Calculated properties

With r2SCAN, we obtain for beta1-Cu3Al a mean Bader basin volume (Cu) of 13.7 Å³ and a mean Bader basin volume (Al) of 7.2 Å³. With r2SCAN, we obtain for Co6GaB2 in Immm a mean Bader basin volume (Co) of 10.3 Å³, a mean Bader basin volume (Ga) of 10.5 Å³ and a mean Bader basin volume (B) of 7.2 Å³. With r2SCAN+rVV10, we obtain for C11H19Cl2FeN2PS in P-1 a mean Bader basin volume (N) of 13.3 Å³, a mean Bader basin volume (H) of 6.4 Å³, a mean Bader basin volume (Fe) of 13.2 Å³, a mean Bader basin volume (C) of 9.8 Å³, a mean Bader basin volume (P) of 6.9 Å³ and a mean Bader basin volume (S) of 34.0 Å³. Calculations on C15H12N2O4 in P-1 with r2SCAN+rVV10 yield a mean Bader basin volume (C) of 9.9 Å³, a mean Bader basin volume (H) of 6.1 Å³, a mean Bader basin volume (O) of 16.4 Å³ and a mean Bader basin volume (N) of 10.5 Å³. Calculations on La7Pt16 in I-42m with r2SCAN yield a mean Bader basin volume (La) of 20.2 Å³ and a mean Bader basin volume (Pt) of 20.8 Å³. With r2SCAN+rVV10, we obtain for C26H20CoN10S2 in C2/m a mean Bader basin volume (Co) of 9.2 Å³, a mean Bader basin volume (C) of 10.1 Å³, a mean Bader basin volume (N) of 13.4 Å³, a mean Bader basin volume (H) of 6.3 Å³ and a mean Bader basin volume (S) of 33.4 Å³. Calculations on CoPdAs in P4/nmm with r2SCAN yield a mean Bader basin volume (Co) of 10.4 Å³, a mean Bader basin volume (Pd) of 16.2 Å³ and a mean Bader basin volume (As) of 14.5 Å³. With r2SCAN, we obtain for Na2Rh2NpS6 in C2/m a mean Bader basin volume (Na) of 9.6 Å³, a mean Bader basin volume (Rh) of 14.1 Å³, a mean Bader basin volume (Np) of 18.6 Å³ and a mean Bader basin volume (S) of 26.6 Å³. Calculations on InAm2NbO7 in Imma with r2SCAN yield a mean Bader basin volume (In) of 11.9 Å³, a mean Bader basin volume (Am) of 17.5 Å³, a mean Bader basin volume (Nb) of 8.9 Å³ and a mean Bader basin volume (O) of 13.2 Å³. With r2SCAN, we obtain for TiAsS in Immm a mean Bader basin volume (Ti) of 9.4 Å³, a mean Bader basin volume (As) of 20.6 Å³ and a mean Bader basin volume (S) of 20.5 Å³. With r2SCAN, we obtain for NaSrAsO4 in Pnma a mean Bader basin volume (Na) of 8.7 Å³, a mean Bader basin volume (Sr) of 18.0 Å³, a mean Bader basin volume (As) of 8.0 Å³ and a mean Bader basin volume (O) of 18.6 Å³. Calculations on KCuCm2Se4 in Cmcm with r2SCAN+rVV10 yield a mean Bader basin volume (K) of 20.7 Å³, a mean Bader basin volume (Cu) of 14.7 Å³, a mean Bader basin volume (Cm) of 20.3 Å³ and a mean Bader basin volume (Se) of 33.5 Å³. Calculations on LaCoSi2 in R-3m with r2SCAN yield a mean Bader basin volume (La) of 22.6 Å³, a mean Bader basin volume (Co) of 15.4 Å³ and a mean Bader basin volume (Si) of 16.9 Å³. Calculations on Mg3PtO2(BO3)2 in C2/m with r2SCAN yield a mean Bader basin volume (Mg) of 4.6 Å³, a mean Bader basin volume (Pt) of 12.5 Å³, a mean Bader basin volume (B) of 1.6 Å³ and a mean Bader basin volume (O) of 13.4 Å³. With r2SCAN+rVV10, we obtain for YbCd(OH)2Br2 in P3m1 a mean Bader basin volume (Yb) of 15.3 Å³, a mean Bader basin volume (Cd) of 17.3 Å³, a mean Bader basin volume (O) of 15.6 Å³, a mean Bader basin volume (H) of 2.3 Å³ and a mean Bader basin volume (Br) of 32.3 Å³. With r2SCAN+rVV10, we obtain for GaS2 in P-1 a mean Bader basin volume (Ga) of 12.6 Å³ and a mean Bader basin volume (S) of 27.0 Å³. With r2SCAN, we obtain for Lu2Ru3Si5 in P4/mnc a mean Bader basin volume (Lu) of 14.0 Å³, a mean Bader basin volume (Ru) of 18.0 Å³ and a mean Bader basin volume (Si) of 14.7 Å³. With r2SCAN, we obtain for HfCo4As2 in P42/mnm a mean Bader basin volume (Hf) of 13.7 Å³, a mean Bader basin volume (Co) of 11.2 Å³ and a mean Bader basin volume (As) of 16.9 Å³. Calculations on L12 CrPd3 with r2SCAN yield a mean Bader basin volume (Cr) of 10.7 Å³ and a mean Bader basin volume (Pd) of 16.1 Å³. Calculations on orthorhombic SrTcO3 with r2SCAN yield a mean Bader basin volume (Sr) of 15.5 Å³, a mean Bader basin volume (Tc) of 10.2 Å³ and a mean Bader basin volume (O) of 12.0 Å³. With r2SCAN, we obtain for Mg4Pd5Sn4 in R3m a mean Bader basin volume (Mg) of 6.3 Å³, a mean Bader basin volume (Pd) of 25.1 Å³ and a mean Bader basin volume (Sn) of 25.8 Å³. Calculations on potassium tetrabromozincate (K2ZnBr4) in P21 with r2SCAN+rVV10 yield a mean Bader basin volume (K) of 21.9 Å³, a mean Bader basin volume (Zn) of 13.4 Å³ and a mean Bader basin volume (Br) of 41.6 Å³. Calculations on Rb3Mg2Cl7 in I4/mmm with r2SCAN+rVV10 yield a mean Bader basin volume (Rb) of 27.4 Å³, a mean Bader basin volume (Mg) of 5.4 Å³ and a mean Bader basin volume (Cl) of 31.7 Å³. Calculations on CoRh5 in Pmmm with r2SCAN yield a mean Bader basin volume (Co) of 10.4 Å³ and a mean Bader basin volume (Rh) of 14.0 Å³. With r2SCAN, we obtain for GaSnO2F in P4mm a mean Bader basin volume (Ga) of 8.1 Å³, a mean Bader basin volume (Sn) of 20.5 Å³, a mean Bader basin volume (O) of 13.2 Å³ and a mean Bader basin volume (F) of 13.8 Å³. Calculations on Cu2CdI3Br in Cm with r2SCAN+rVV10 yield a mean Bader basin volume (Cu) of 16.6 Å³, a mean Bader basin volume (Cd) of 22.2 Å³, a mean Bader basin volume (I) of 42.0 Å³ and a mean Bader basin volume (Br) of 34.9 Å³. Calculations on TiCr6Mn2 in C2/m with r2SCAN yield a mean Bader basin volume (Ti) of 10.6 Å³, a mean Bader basin volume (Cr) of 13.6 Å³ and a mean Bader basin volume (Mn) of 14.7 Å³. Calculations on Ca2AuIn3 in Pmm2 with r2SCAN yield a mean Bader basin volume (Ca) of 14.9 Å³, a mean Bader basin volume (Au) of 31.3 Å³ and a mean Bader basin volume (In) of 30.7 Å³. Calculations on Ba2AgGa4Al3 in P-4m2 with r2SCAN yield a mean Bader basin volume (Ba) of 26.3 Å³, a mean Bader basin volume (Ag) of 23.5 Å³, a mean Bader basin volume (Ga) of 25.9 Å³ and a mean Bader basin volume (Al) of 16.3 Å³. Calculations on Zn4MnTe5 in I-4 with r2SCAN+rVV10 yield a mean Bader basin volume (Zn) of 16.9 Å³, a mean Bader basin volume (Mn) of 17.1 Å³ and a mean Bader basin volume (Te) of 40.5 Å³. Calculations on Fe3Ga4 in C2/m with r2SCAN yield a mean Bader basin volume (Fe) of 12.3 Å³ and a mean Bader basin volume (Ga) of 14.7 Å³. Calculations on YMgB5O10 in P21/c with r2SCAN yield a mean Bader basin volume (Y) of 12.2 Å³, a mean Bader basin volume (Mg) of 4.9 Å³, a mean Bader basin volume (B) of 1.3 Å³ and a mean Bader basin volume (O) of 12.8 Å³.